Computed values

the gas-phase reaction vtms → Si(CH3)2(CHCH2) + CH3, vtms: vinyltrimethylsilane, SiC5H12 by ωB97M(2)//PBE0-D3(BJ) => ΔH_rxn at 298 K 386.4 kJ/mol
NiCl2 + AsH3 dissociation channel of the isolated NiCl2(AsH3) molecule by CCSD(T)//ωB97X-D3(BJ) (remark: not checked against measurements) => ΔE_diss(0 K) 0.63 eV
NaCl-type AlN with 25% Zn and 25% Zr substitution on the cation sublattice, zero external stress, random alloy modelled by one Al24Zn12Zr12N48 SQS by r2SCAN+rVV10 (remark: not checked against measurements) => a-axis lattice constant 4.293 angstrom
gaseous Si(NH3)⁻, quartet, in loosely held pieces, anion of: amminesilicon by B2GP-PLYP-D3(BJ)//ωB97X-D3(BJ) (remark: the doublet is spin-contaminated, so the true gap may differ much) => Eel(doublet) − Eel(quartet) 0.45 eV
a-InGaZnO (In:Ga:Zn = 10:1:1), O atom (neighbours In at 2.11 Å (which has 5 O), In at 2.23 Å (4 O), In at 2.25 Å (5 O), In at 2.34 Å (5 O); 2.09 Å from the defect) at an O vacancy (charge +2; the missing O was bonded to 4 In; nearest metals In at 2.1 Å, In at 2.3 Å, In at 2.7 Å, In at 2.9 Å and In at 3.2 Å) by HSE06 on r2SCAN geometries (remark: such values missed their lab check; a learned potential made the glass) => ¹⁷O quadrupole coupling constant (C_Q) -2.60 MHz, η (EFG) 0.66
CH3CHNC(CH3)NC(CH2)CH3_ad → CH3C(CH2)NC(CH3)NCCH3_ad + H_ad on δ-Ni2Si (100) (Ni-terminated, axes b < a < c) by harmonic transition-state theory on optB88-vdW//rev-vdW-DF2 (remark: the same calculation in rev-vdW-DF2 missed its lab check on barriers) => log10(k1/s⁻¹), forward step, T = 200 °C 3.0, log10(k1/s⁻¹), forward step, T = 300 °C 4.9, log10(k1/s⁻¹), forward step, T = 400 °C 6.2, log10 of the backward rate constant in site⁻¹ s⁻¹ at 300 °C and unit coverages 8.5, log10 of the reactive sticking probability at 300 °C 0.0
Mg3Pd intermetallic in P63/mmc, hexagonal, at the r2SCAN equilibrium geometry by DFT (r2SCAN) => average Fermi velocity 9.19 ×10⁵ m/s
hydroxylated α-Al2O3(0001) slab carrying 15.3 bridging OH groups per square nanometer of surface, O atom (in C5HF6O2, which has no bond to the surface; bonded to C; accepting an H bond from O; one of 2 alike) of reacted hexafluoroacetylacetone (enol) (split into C5HF6O2 (with no bond to the surface) and H (on O)), adsorbed at a surface density of 0.73 × 10¹⁴ per cm² by r2SCAN ΔSCF on r2SCAN+rVV10 geometries (remark: its lab check passed, but had no case like this; other products may be lower) => oxygen 1s ionisation energy referred to the adsorbate-free surface's vacuum level after calibration against a single measured line 535.84 eV, O 1s chemical shift referenced to the substrate's own O 1s line 1.60 eV, initial-state part of BE(O 1s) − BE(substrate O 1s) 1.54 eV, O 1s core-level shift from the substrate line (final-state part only) 0.06 eV
wurtzite polymorph of GaN, biaxially strained (+2%) (0001) film, monodomain state by r2SCAN+rVV10 (remark: not checked against measurements) => e33 1.02 C/m2, e31 -0.25 C/m2, e15 -0.21 C/m2, e31,f -0.50 C/m2
amorphous SiO2 with 4.1 OH per nm², reaction O-H* + Si2H6 → O-SiH3* + SiH4 (first ligand exchange), 1.45 nm² cell by ωB97M-V//r2SCAN+rVV10 with a CCSD(T) cluster correction (remark: not checked against measurements; one patch of a glass that a learned potential made) => reactant adsorption energy (negative if bound) -0.56 eV, ΔE_rxn from the separated reactants to the separated products -1.19 eV, energy of the adsorbed products relative to the separated reactants, before desorption -1.53 eV, energy cost of desorbing the gaseous product from the surface 0.34 eV
Al monovacancy on the Al termination of CsCl-type RhAl(100), most stable bulk-truncated termination by RPBE (remark: not checked against measurements; uses lower magnetic states in which it wasn't relaxed; this ideal face wouldn't be stable in equilibrium) => effective formation energy, measured from the perfectly stoichiometric bulk crystal at 300 °C -1.09 eV
SiMe2Cl2 adsorbed on Si(100)-(2×1), with one OH and one H on each dimer, and every OH on the same side of the row, intact molecule, surface coverage 0.85 nm^-2 by RPBE-D3//r2SCAN+rVV10 (remark: not checked against measurements) => adsorption energy E_ads (negative = exothermic) -0.41 eV
gaseous SiCl3(OSiMe3), name: trichloro(trimethylsiloxy)silane by ωB97M-V without VV10//ωB97X-D3(BJ) (remark: not checked against measurements) => isotropic static electronic polarizability 18.7 Å³
an isolated pair of neutral He and Os atoms, lowest electronic state found, positive if the Os end is positive by scalar-relativistic r2SCAN => dipole moment at R = 0.35 Å 0.55 D, dipole moment at R = 0.4 Å 0.68 D, dipole moment at R = 0.45 Å 0.80 D, dipole moment at R = 0.5 Å 0.91 D, dipole moment at R = 0.6 Å 1.08 D, dipole moment at R = 0.7 Å 1.15 D
amorphous InGaZnO4, Zn atom (bonded to 4 O; 2.44 Å from the defect) at interstitial H (charge -1; as a hydroxyl; nearest metals Zn at 2.4 Å, Zn at 2.4 Å, Zn at 2.5 Å, In at 2.7 Å and Ga at 2.8 Å) by DFT (r2SCAN) (remark: such values missed their lab check; a learned potential made the glass; metals trap two of the electrons, and in HSE06 such forms are almost never as stable as charge +1; includes a lasting rearrangement of the glass) => ⁶⁷Zn quadrupolar coupling constant C_Q 18.3 MHz, η (EFG) 0.61
amorphous Si3N4 with 4.3 NH2 and 4.3 NH per nm², reaction N-H* + MoO2Br2 → N-MoO2Br* + HBr, 1.16 nm² cell by rev-vdW-DF2//r2SCAN+rVV10 (remark: r2SCAN+rVV10 missed its lab check on barriers; its edge-sharing tetrahedra may be unusually reactive; one patch of a glass that a learned potential made; the slab has a lower form) => activation barrier relative to the adsorbed state 0.49 eV, transition-state energy relative to the separated reactants -0.85 eV
bare Cu(111), tricarbonyl(trimethylenemethane)ruthenium adsorbed on a full inhibitor layer of CF3COOH (bound by CF3COOH → C2O2F3* + ½ H2; 6.1 per nm²), less one molecule per cell,, 1.48 nm² cell by transition-state theory on rev-vdW-DF2//r2SCAN+rVV10 (remark: not checked against measurements; with estimated vibrations) => base-10 logarithm of the rate constant for desorption of the intact molecule in s⁻¹ at 150 °C 12.6
clean C54-TiSi2(001) with adsorbed TaF5, coverage 0.64 per nm², reacted: split into TaF4 (on Si and Ti) and F (on Ti), 1 Ta-F bond opened by optB88-vdW (remark: not checked against measurements; the thin slab distorts; counts from the monomer, though the vapour can be largely dimers; the surface is metastable, as it has a lower form; other products may be lower) => reactive chemisorption energy, gas-phase reference (negative = exothermic) -3.53 eV
magnesium oxide MgO, Nb_Mg center, lowest formation energy configuration for each q by hybrid DFT (HSE06) (remark: the supercell may bias an open shell's anisotropy; not checked against measurements) => defect level E(+2/+1) − Ev, hydrostatic strain with ΔV/V₀ = -1.5% 3.618 eV, defect level E(+2/+1) − Ev, hydrostatic strain with ΔV/V₀ = +1.5% 3.661 eV, Ev-referenced +2/+1 charge-state transition energy at -2% biaxial strain in the (001) plane, most favourable orientation 3.538 eV, Ev-referenced +2/+1 charge-state transition energy at +2% biaxial strain in the (001) plane, most favourable orientation 3.685 eV, Fermi level above EV at which the stable charge state changes between +2 and +1, for the lowest-energy defect orientation at -1% strain under uniaxial stress along [110] 3.592 eV, Fermi level above EV at which the stable charge state changes between +2 and +1, for the lowest-energy defect orientation at +1% strain under uniaxial stress along [110] 3.608 eV
second transition state in the aqueous cleavage of the Si-O bond of Si(CH3)3-OSiH3 (a cluster model of a low-k organosilicate) by OH⁻, 3 further explicit waters, etchant at 1 mol/L, associative path; at this point: Si-O breaks by B3LYP-D4/C-PCM => Si-O bond distance (bond to the leaving group) 2.299 angstrom, magnitude of the imaginary wavenumber 107 cm^-1
Na2Au intermetallic in I4/mcm, tetragonal, at the r2SCAN equilibrium geometry by LAK + Boltzmann transport with a constant relaxation time (remark: the same calculation in r2SCAN missed its lab check on Hall coefficients for a constant mean free path; a component's sign depends on the scattering that is assumed; so anisotropic that a polycrystal's value can lie far from the mean) => low-field Hall coefficient R0 for H ∥ a at T = 295 K -1.33 ×10⁻¹⁰ m³/C, weak-field ordinary Hall constant at 295 K for a c-axis field (positive if hole-like) 1.07 ×10⁻¹⁰ m³/C, direction-averaged ordinary low-field Hall coefficient RH at 295 K (negative for electrons) -0.528 ×10⁻¹⁰ m³/C
native copper oxide modeled as Cu2O(100) with 5.6 bridging OH nm⁻², reaction Ru(C6H6)(chd) → C12H13Ru* + H* (by C-H scission, and then H2O leaves to the gas, taking the surface's OH with it; Ru(C6H6)(chd) = (benzene)(1,3-cyclohexadiene)ruthenium), in-plane cell area 1.43 nm² by HSE06-D3(BJ)//r2SCAN+rVV10 (remark: not checked against measurements) => reaction energy from the separated reactants to the adsorbed products, with the surface annealed -0.96 eV, net reaction energy with reactants and products at infinite separation and the surface annealed -0.32 eV, reaction energy for desorption of the gaseous product 0.64 eV
a-HfO2/a-In2O3 interface with a nearby oxygen vacancy, 1.6 Å deep in amorphous In2O3 measured from interface 2, site bonded to 4 In atoms, Fermi level at its own VBM, O2 molecules as reservoir by DFT (r2SCAN) (remark: one site in one model; a nearby site is lower; a lower state of another sort isn't counted; not converged with the cell's size; a lower structure may be missing; not checked against measurements) => formation energy (q = +2) -0.50 eV
amorphous In-Ga-Zn oxide (In:Ga:Zn = 1:2:1), O atom (bonded to 3 Ga; 3.12 Å from the defect) at an O vacancy holding one H (charge -1; as H on metal; the missing O was bonded to 3 Ga; nearest metals Ga at 1.4 Å, Zn at 2.0 Å, Ga at 2.3 Å, Zn at 3.0 Å and Ga at 3.2 Å) by DFT (r2SCAN) (remark: not checked against measurements; a learned potential made the glass; metals trap two of the electrons, and in HSE06 such forms are almost never as stable as charge +1; without the cell's charged background, about 0.2 eV higher per unit of positive charge; with the core hole its sign may differ) => initial-state O 1s core-level shift (CLS) from the mean O binding energy in the defect-free film 0.09 eV, O 1s binding energy shift without final-state effects, relative to the same atom in the absence of the defect 0.22 eV
P-doped silica glass (PSG, atomic P/Si = 1/8, Si32P4O74 supercell), one Kr atom, diffusion bottleneck of a single cell, in an Si7P2O9 ring, centered 1.93 Å from the closest atom of the guest-free glass, closest contact d(Kr–O) = 2.66 Å by r2SCAN on r2SCAN+rVV10 geometries (remark: not checked against measurements; the glass is a bond-switching model) => permeation barrier (highest point on the lowest-barrier path through the glass, relative to the free gas) 2.20 eV, diffusion energy barrier ΔE_diff (top of the easiest pathway through the glass, with the lowest-energy site as zero) 2.19 eV
gas-phase reaction SnCl3(NHtBu) → SnCl3(NH2) + Me2C=CH2 by r2SCAN-D4//PBE0-D3(BJ) (remark: not checked against measurements) => heat of reaction at 298 K (ΔH, negative if exothermic) 70.5 kJ/mol
the reaction SiCl2F2* → SiCl2F* + F* on Si-terminated CoSi2(111) by optB88-vdW//rev-vdW-DF2 (remark: the same calculation in rev-vdW-DF2 missed its lab check) => activation energy from the adsorbed reactant 1.14 eV, saddle-point energy with respect to the gaseous reactant 0.72 eV
the reaction CCHCHCHC* → CHCHCHC* + C* on Ru(0001) precovered with 9.8 O per nm², 1.02 nm² cell by RPBE//rev-vdW-DF2 (remark: the barrier may be too low, as DFT didn't follow the whole path) => activation energy from the adsorbed reactant 3.08 eV, Ea of the reverse step, with the products adsorbed apart as the reference 1.17 eV, coverage-induced shift of the transition-state energy from its clean-surface value, both relative to the gas phase 3.07 eV
pristine RuAl (110) facet, C atom (bonded to O and W, and to 2 Ru and Al of the surface; one of 3 alike) of intact adsorbed W(CO)6, adsorbed at a surface density of 1.00 × 10¹⁴ per cm² by r2SCAN+rVV10 (remark: at best metastable, as a reacted form is lower) => C–O bond length 1.24 angstrom, C–W bond length 2.29 angstrom, minimum C–Ru bond distance to the substrate 1.96 angstrom, C-Ru bond length to surface (max) 2.26 angstrom, distance from adsorbate C to the bonded surface Al atom 2.35 angstrom, z − z(top heavy atom of the adsorbate-free surface) 1.5 angstrom
hafnium oxide HfO2 in P21/c, monoclinic, baddeleyite cell with a < b < c and β = 100°, uniaxially strained normal to the (010) plane at fixed in-plane lattice parameters by DFT (r2SCAN) => stored elastic energy at 9.8% elongation 115.6 meV atom⁻¹, stored elastic energy at 10.5% elongation 128.3 meV atom⁻¹, stored elastic energy at 12% elongation 152.0 meV atom⁻¹
YCoGe2 in Cmcm, r2SCAN structure, axes c < a < b by r2SCAN + Boltzmann transport with a constant mean free path (remark: not checked against measurements) => transverse ordinary magnetoresistance Δρ/ρ0 (three-axis mean, B × mean free path = 100 T·nm) 1.5 %, transverse ordinary magnetoresistance Δρ/ρ0 (three-axis mean, B × mean free path = 1000 T·nm) 38 %, longitudinal orbital MR (three-axis average, field × mean free path = 100 T nm) 0.70 %, longitudinal orbital MR (three-axis average, field × mean free path = 1000 T nm) 18 %
clean Mo(110), surface Mo atom (bonded to 10 Mo, and to Cl of the adsorbate; 0.1 Å above the adsorbate-free surface's top heavy atom; one of 3 alike) beside intact adsorbed SiCl4, adsorbed at a surface density of 0.89 × 10¹⁴ per cm² by r2SCAN ΔSCF on r2SCAN+rVV10 geometries (remark: its lab check passed, but had no case like this; at best metastable, as a reacted form is lower) => Fermi-referenced Mo 3d5/2 XPS binding energy calibrated to a single measured peak 227.73 eV, Mo 3d5/2 chemical shift referenced to the substrate's own Mo 3d5/2 line -0.17 eV, initial-state part of BE(Mo 3d5/2) − BE(substrate Mo 3d5/2) -0.02 eV, Mo 3d5/2 core-level shift from the substrate line (final-state part only) -0.15 eV